DFT results

We ran LAK on r²SCAN geometries on an O atom (bonded to 3 In and 1 Ga; 2.42 Å from the defect) at interstitial H (charge -1; as H on metal; nearest metals In at 1.7 Å, Ga at 2.4 Å, In at 2.6 Å, In at 3.1 Å and In at 3.2 Å) in InGaZnO4 in the amorphous phase (remark: such values missed their lab check; a learned potential made the glass; usually not the lowest form at this charge; the sign means little, as η is near 1) and found that its oxygen-17 quadrupolar coupling C_Q is 2.93 MHz.